First-principles data

formula  symmetry  case  method  remark  result  experiment
Na2AcYS4  P2/m, monoclinic  -  PET-MAD-S 1.6 (machine-learned potential)  -  B0 44 GPa  -
D022 VAl3  -  under biaxial strain of +1% in the (110) plane  HISS  -  atomic volume 14 Å^3/atom  -
ZnGeN2  R-3m, rhombohedral  (10-10) plane strained biaxially by +2%, remaining dimensions unchanged  r2SCAN meta-GGA  -  elastic strain energy 12.07 meV atom⁻¹; ⟨σ∥⟩ (tension positive) 9.825 GPa  -
YAlN2  P3m1, trigonal  under biaxial strain of -1.5% in the (10-10) plane  HSE06+BSE  -  refractive index at 589 nm including excitonic effects 2.573  -
BaNiZnBr6  P312, trigonal  -  WC  -  electron effective mass m* 2.53 m₀  -
V5RuGe2  P-4m2  -  r²SCAN+SOC  -  heat of formation -0.5 eV/atom  -
TbOF  P4/nmm, tetragonal  -  DFT (PBEsol)  -  density of states within about 0.2 eV of the Fermi energy 2.243 states/eV per atom; spin polarization near EF -99.99 %; maximum local spin moment 5.836 μB  -
TiSnO4  I-4m2  -  evGW0@PBEsol  -  calculated VBM–CBM gap 4.8 eV  -
In2Ga4AlP7  Imm2, orthorhombic  -2% [100] uniaxial strain  DFT (PBEsol)  -  elastic strain energy 3.285 meV atom⁻¹; uniaxial normal stress (compression negative) -2.457 GPa  -
MgAl2Se2S2  P2, monoclinic  -  DFT-LDA  -  atomic volume 22 Å^3/atom  -
B1 CaO  -  at 12 GPa  r²SCAN+D4  -  calculated minimum direct energy gap 4.500 eV  CaO (NaCl type, Fm-3m) at ambient pressure: smallest direct gap = 6.88 eV (single crystal, 2 K, direct gap at X point)
ordered Cs0.25Rb0.25K0.5CdAs  C2/m, monoclinic  -  BEEF-vdW  -  lowest optical-branch frequency at the BZ center (negative for an imaginary mode) 33.51 1/cm  -
ordered In0.2Ga0.6Al0.2N  R3m, rhombohedral  under biaxial strain of +1.6% in the (0001) plane  DFT (PBEsol)  -  atomic volume 12 Å^3/atom  -
Al5N2As2Sb  R3m  -  vdW-DF-cx  doubtful  density of states within about 0.2 eV of the Fermi energy 0.135 states/eV per atom  -
CsTlO2  R-3m, rhombohedral  (0001) plane strained biaxially by -2.25%, remaining dimensions unchanged  r²SCAN+D3(BJ)-ATM  -  elastic strain energy 12.98 meV atom⁻¹; ⟨σ∥⟩ (tension positive) -5.372 GPa  -
TaNbPt2  C2/m  +0.8% biaxial strain in the (001) plane  DFT (PBEsol)  -  atomic volume 16 Å^3/atom  -